Ca2Rh3PtSn4 (P-4m2), neutral calcium-site vacancy, 30-atom supercell, referenced to the pure elements | BEEF-vdW (remark: doubtful: it includes the strain energy of another functional's geometry) | defect formation energy: 2.65 eV
RbTlI2 (R-3m), (10-10) face, d_slab = 7.2 Å | SevenNet-l3i5 (machine-learned potential) | E_surf: 0.12 J/m²
HfZrBi (I4mm), neutral bismuth-site vacancy, 27-atom supercell, referenced to the pure elements | PET-MAD-S 1.6 (machine-learned potential) | defect formation energy: 2.79 eV
Fe13Ge3 (Pm-3m), copper dopant on a germanium site, 1/6 substitution | r2SCAN+rVV10 | density of states within about 0.4 eV of the Fermi energy: 0.616 states/eV per atom | spin polarisation near the Fermi level: -42.01 % | net spin magnetisation per cell: 67 μB | maximum spin magnetic moment on a single atom: 2.845 μB
D019 Ni3Sn | DFT (PBEsol) (remark: doubtful: the average over energy may be far from the value at the Fermi level itself, and can even change the other way) | density of states within about 0.4 eV of the Fermi energy: 0.829 states/eV per atom
Zr3Ta2C5, film, in (100) orientation,, ≈14-Å-thick layer, film plane {211} in the underlying cubic frame | HISS | calculated E_gap: 0.00 eV
L12 PtNi3, beryllium dopant on a nickel site, 1/24 substitution | optPBE-vdW (remark: doubtful: it includes the strain energy of another functional's geometry) | substitutional energy: -0.77 eV
Fe5Co2Ni (Pm), neutral cobalt-site vacancy (8-fold site), 32-atom supercell, referenced to the pure elements | hybrid DFT (HSE06) (remark: doubtful: it includes the strain energy of another functional's geometry) | defect formation energy: 2.37 eV